Computed values

Sc2Rh4ZnGa (P4/mmm, #123), neutral V_Ga defect, 32-atom cell / r²SCAN / average displacement of first-nearest-neighbor atoms away from the defect site: 0.055 Å / largest displacement of a host atom: 0.055 Å
Ti6PdSn (Pm-3, #200), neutral V_Ti defect, 32-atom cell / r²SCAN / average displacement of first-nearest-neighbor atoms away from the defect site: -0.014 Å / largest displacement of a host atom: 0.273 Å
FeSi-type TcSi, neutral V_Tc defect, 32-atom cell / r²SCAN / average displacement of first-nearest-neighbor atoms away from the defect site: -0.058 Å / largest displacement of a host atom: 0.246 Å
Pd15CuIn4 (P4/mmm, #123), neutral V_In defect (site 2 of 2), 40-atom cell / r²SCAN / average displacement of first-nearest-neighbor atoms away from the defect site: -0.044 Å / largest displacement of a host atom: 0.092 Å
Cs2K2HgAs2 (R-3m, #166), neutral V_Cs defect, 28-atom cell / r²SCAN / average displacement of first-nearest-neighbor atoms away from the defect site: -0.126 Å / largest displacement of a host atom: 0.335 Å
La2Rh3GaSi4 (P-4m2, #115), neutral V_Rh defect (4-fold site), 30-atom cell / r²SCAN / average displacement of first-nearest-neighbor atoms away from the defect site: 0.196 Å / largest displacement of a host atom: 0.246 Å
MgGaAlO4 (C2/m, #12), neutral V_Al defect, 42-atom cell / r²SCAN / average displacement of first-nearest-neighbor atoms away from the defect site: 0.152 Å / largest displacement of a host atom: 0.287 Å
Zr2Pd9Cu (P4/mmm, #123), neutral V_Zr defect, 24-atom cell / r²SCAN / average displacement of first-nearest-neighbor atoms away from the defect site: -0.028 Å / largest displacement of a host atom: 0.165 Å
Ta2NbO6 (P42/mnm), neutral Ta vacancy, 36-atom cell / r²SCAN / average displacement of first-nearest-neighbor atoms away from the defect site: 0.163 Å / largest displacement of a host atom: 0.383 Å
ScIn2N3 (Immm, #71), neutral V_Sc defect, 30-atom cell / r²SCAN / average displacement of first-nearest-neighbor atoms away from the defect site: 0.192 Å / largest displacement of a host atom: 0.214 Å
Ba2Pd4GaSb3 (P-4m2, #115), neutral Ga_Pd defect (site 2 of 3), 30-atom cell / r²SCAN / average displacement of first-nearest-neighbor atoms away from the defect site: 0.043 Å / largest displacement of a host atom: 0.074 Å
Pd2AuZn6 (P-62m, #189), neutral Pd_Zn defect (12-fold site), 27-atom cell / r²SCAN / average displacement of first-nearest-neighbor atoms away from the defect site: -0.013 Å / largest displacement of a host atom: 0.173 Å
Ga6NP5 (P3m1, #156), neutral V_P defect (site 5 of 5), 48-atom cell / r²SCAN / average displacement of first-nearest-neighbor atoms away from the defect site: -0.106 Å / largest displacement of a host atom: 0.221 Å
Ba2AuP (R-3m, #166), neutral V_P defect, 28-atom cell / r²SCAN / average displacement of first-nearest-neighbor atoms away from the defect site: 0.201 Å / largest displacement of a host atom: 0.201 Å
VPd3Au12 (P4/mmm, #123), neutral Pd_Au defect (site 2 of 5), 32-atom cell / r²SCAN / average displacement of first-nearest-neighbor atoms away from the defect site: -0.022 Å / largest displacement of a host atom: 0.036 Å
In2Ga2AlAs5 (I-4m2, #119), neutral As_In defect, 30-atom cell / r²SCAN / average displacement of first-nearest-neighbor atoms away from the defect site: -0.001 Å / largest displacement of a host atom: 0.032 Å
Y2Fe3Al (R-3m, #166), neutral Fe_Al defect, 24-atom cell / r²SCAN / average displacement of first-nearest-neighbor atoms away from the defect site: -0.064 Å / largest displacement of a host atom: 0.064 Å
TlPdF3 (Pm-3m), neutral Pd vacancy, 40-atom cell / r²SCAN / average displacement of first-nearest-neighbor atoms away from the defect site: 0.176 Å / largest displacement of a host atom: 0.176 Å
UPdIn (P31m), neutral In vacancy, 27-atom cell / GGA-PBEsol / average displacement of first-nearest-neighbor atoms away from the defect site: -0.085 Å / largest displacement of a host atom: 0.201 Å
Y2Sc2GaN5 (R3m, #160), neutral V_Sc defect (site 2 of 2), 30-atom cell / r²SCAN / average displacement of first-nearest-neighbor atoms away from the defect site: 0.169 Å / largest displacement of a host atom: 0.177 Å
GaAl4N5 (Cm), neutral N-on-Al antisite (site 1 of 4), 50-atom cell / HSE / average displacement of first-nearest-neighbor atoms away from the defect site: -0.002 Å / largest displacement of a host atom: 0.284 Å
ScAgSe2 (P-421m), neutral Sc vacancy, 32-atom cell / r²SCAN / average displacement of first-nearest-neighbor atoms away from the defect site: 0.102 Å / largest displacement of a host atom: 0.234 Å
Ta4WC2N3 (Cm, #8), neutral V_Ta defect (next to 4 C and 2 N), 30-atom cell / r²SCAN / average displacement of first-nearest-neighbor atoms away from the defect site: 0.116 Å / largest displacement of a host atom: 0.164 Å
In3GaAl3N7 (R3m, #160), neutral V_In defect (site 2 of 3), 42-atom cell / r²SCAN / average displacement of first-nearest-neighbor atoms away from the defect site: 0.048 Å / largest displacement of a host atom: 0.172 Å
GaAl5Sb6 (R3, #146), neutral Ga_Al defect (site 2 of 3), 48-atom cell / HSE / average displacement of first-nearest-neighbor atoms away from the defect site: -0.007 Å / largest displacement of a host atom: 0.008 Å
Ni6AuAg3In2 (P3m1, #156), neutral Au_In defect (13-fold site), 36-atom cell / r²SCAN / average displacement of first-nearest-neighbor atoms away from the defect site: -0.018 Å / largest displacement of a host atom: 0.085 Å
Pb8S5Se3 (P-1), neutral Pb-on-Se antisite (site 2 of 2), 32-atom cell / r²SCAN / average displacement of first-nearest-neighbor atoms away from the defect site: 0.045 Å / largest displacement of a host atom: 0.078 Å
Ir7Pt (Fm-3m, #225), neutral Pt_Ir defect (next to 10 Ir and 2 Pt), 32-atom cell / r²SCAN / average displacement of first-nearest-neighbor atoms away from the defect site: 0.021 Å / largest displacement of a host atom: 0.025 Å
Si7GeSn6 (Imm2, #44), neutral V_Sn defect (site 2 of 6), 28-atom cell / r²SCAN / average displacement of first-nearest-neighbor atoms away from the defect site: -0.782 Å / largest displacement of a host atom: 2.477 Å
In8P5As3 (P3m1, #156), neutral In_P defect (site 1 of 5), 48-atom cell / r²SCAN / average displacement of first-nearest-neighbor atoms away from the defect site: 0.192 Å / largest displacement of a host atom: 0.198 Å
Sc6Sb5Se (C2/m, #12), neutral V_Sc defect (site 1 of 2), 36-atom cell / r²SCAN / average displacement of first-nearest-neighbor atoms away from the defect site: -0.007 Å / largest displacement of a host atom: 0.129 Å
Ta3IrRh2 (P4/mmm, #123), neutral V_Ta defect (next to 4 Ir, 4 Rh and 4 Ta), 24-atom cell / r²SCAN / average displacement of first-nearest-neighbor atoms away from the defect site: -0.069 Å / largest displacement of a host atom: 0.156 Å